Simulation summary

Q: What does r2SCAN give for RuV2 [C2/m]?
A: The plasma frequency is 5.44 eV, the rms Fermi velocity is 4.65 ×10⁵ m/s, the resistivity times mean free path is 8.19 ×10⁻¹⁶ Ω m², the lowest plasma frequency is 5.13 eV, the highest plasma frequency is 5.68 eV and the resistivity times mean free path along best axis is 7.65 ×10⁻¹⁶ Ω m².

Q: What does r2SCAN give for Ga2RhZr2 [P4/mbm]?
A: The plasma frequency is 3.06 eV, the rms Fermi velocity is 3.55 ×10⁵ m/s, the resistivity times mean free path is 19.5 ×10⁻¹⁶ Ω m², the lowest plasma frequency is 2.74 eV, the highest plasma frequency is 3.61 eV and the resistivity times mean free path along best axis is 15.2 ×10⁻¹⁶ Ω m².

Q: What does r2SCAN give for Au12Cu5Ca2 [R-3m]?
A: The plasma frequency is 5.47 eV, the rms Fermi velocity is 8.63 ×10⁵ m/s, the resistivity times mean free path is 15.0 ×10⁻¹⁶ Ω m², the lowest plasma frequency is 4.70 eV, the highest plasma frequency is 6.74 eV and the resistivity times mean free path along best axis is 10.6 ×10⁻¹⁶ Ω m².

Q: What does r2SCAN give for Ga4AuRh5 [P4/mmm]?
A: The plasma frequency is 4.13 eV, the rms Fermi velocity is 5.49 ×10⁵ m/s, the resistivity times mean free path is 18.0 ×10⁻¹⁶ Ω m², the lowest plasma frequency is 3.19 eV, the highest plasma frequency is 4.52 eV and the resistivity times mean free path along best axis is 15.2 ×10⁻¹⁶ Ω m².

Task: estimate the r2SCAN result for GaAgLa [Imm2].
Answer: plasma frequency 2.59 eV, rms Fermi velocity 3.67 ×10⁵ m/s, resistivity times mean free path 29.6 ×10⁻¹⁶ Ω m², lowest plasma frequency 2.36 eV, highest plasma frequency 2.83 eV and resistivity times mean free path along best axis 26.0 ×10⁻¹⁶ Ω m²

Task: estimate the r2SCAN result for Pd2MnV [P4/mmm].
Answer: plasma frequency 4.14 eV, rms Fermi velocity 3.72 ×10⁵ m/s, resistivity times mean free path 12.4 ×10⁻¹⁶ Ω m², lowest plasma frequency 4.02 eV, highest plasma frequency 4.38 eV and resistivity times mean free path along best axis 10.7 ×10⁻¹⁶ Ω m²

Task: estimate the r2SCAN result for AgSc3N [I4/mcm].
Answer: plasma frequency 2.64 eV, rms Fermi velocity 2.38 ×10⁵ m/s, resistivity times mean free path 19.2 ×10⁻¹⁶ Ω m², lowest plasma frequency 2.49 eV, highest plasma frequency 2.91 eV and resistivity times mean free path along best axis 15.5 ×10⁻¹⁶ Ω m²

Q: What does r2SCAN give for FeNi3 [R-3m]?
A: The plasma frequency is 6.77 eV, the rms Fermi velocity is 4.79 ×10⁵ m/s, the resistivity times mean free path is 6.38 ×10⁻¹⁶ Ω m², the lowest plasma frequency is 5.72 eV, the highest plasma frequency is 7.24 eV and the resistivity times mean free path along best axis is 5.21 ×10⁻¹⁶ Ω m².

Task: estimate the r2SCAN result for Hf2RuPt [Cmcm].
Answer: plasma frequency 3.27 eV, rms Fermi velocity 5.18 ×10⁵ m/s, resistivity times mean free path 25.3 ×10⁻¹⁶ Ω m², lowest plasma frequency 1.74 eV, highest plasma frequency 4.24 eV and resistivity times mean free path along best axis 15.8 ×10⁻¹⁶ Ω m²

Q: What does r2SCAN give for YCoNi [P-6m2]?
A: The plasma frequency is 1.82 eV, the rms Fermi velocity is 3.05 ×10⁵ m/s, the resistivity times mean free path is 47.6 ×10⁻¹⁶ Ω m², the lowest plasma frequency is 1.60 eV, the highest plasma frequency is 1.92 eV and the resistivity times mean free path along best axis is 45.8 ×10⁻¹⁶ Ω m².

Task: estimate the r2SCAN result for ZnAuSrBa [Amm2].
Answer: plasma frequency 3.32 eV, rms Fermi velocity 4.36 ×10⁵ m/s, resistivity times mean free path 21.6 ×10⁻¹⁶ Ω m², lowest plasma frequency 2.24 eV, highest plasma frequency 3.87 eV and resistivity times mean free path along best axis 17.1 ×10⁻¹⁶ Ω m²

Q: What does r2SCAN give for Ga2Co3La [P6/mmm]?
A: The plasma frequency is 2.74 eV, the rms Fermi velocity is 2.96 ×10⁵ m/s, the resistivity times mean free path is 20.8 ×10⁻¹⁶ Ω m², the lowest plasma frequency is 2.32 eV, the highest plasma frequency is 3.43 eV and the resistivity times mean free path along best axis is 13.7 ×10⁻¹⁶ Ω m².

Task: estimate the r2SCAN result for Rh5WV2 [Pbam].
Answer: plasma frequency 4.44 eV, rms Fermi velocity 4.07 ×10⁵ m/s, resistivity times mean free path 11.0 ×10⁻¹⁶ Ω m², lowest plasma frequency 3.80 eV, highest plasma frequency 4.88 eV and resistivity times mean free path along best axis 9.17 ×10⁻¹⁶ Ω m²

Task: estimate the r2SCAN result for WTa5 [Cmmm].
Answer: plasma frequency 6.91 eV, rms Fermi velocity 5.50 ×10⁵ m/s, resistivity times mean free path 6.06 ×10⁻¹⁶ Ω m², lowest plasma frequency 5.90 eV, highest plasma frequency 8.07 eV and resistivity times mean free path along best axis 4.38 ×10⁻¹⁶ Ω m²

Q: What does r2SCAN give for IrMg2 [I4/mcm]?
A: The plasma frequency is 5.27 eV, the rms Fermi velocity is 6.81 ×10⁵ m/s, the resistivity times mean free path is 12.5 ×10⁻¹⁶ Ω m², the lowest plasma frequency is 4.46 eV, the highest plasma frequency is 5.63 eV and the resistivity times mean free path along best axis is 11.0 ×10⁻¹⁶ Ω m².

Q: What does r2SCAN give for InZnAgLa [F-43m]?
A: The plasma frequency is 5.63 eV, the rms Fermi velocity is 8.42 ×10⁵ m/s and the resistivity times mean free path is 13.2 ×10⁻¹⁶ Ω m².